With r2SCAN on HSE06 geometries, we obtain for a substitutional Sc impurity at the Hf site paired with an O vacancy defect in monoclinic hafnium oxide [P21/c, No. 14] (charge +2, spin 1/2, on the O site with 3 Hf at a mean 2.08 Å, about C1 symmetry, nucleus: Hf with 7 O at 2.04 to 2.26 Å, 4.61 Å from the atom with the most spin) a spin density integrated over the atom's Voronoi cell of 0.002 electrons.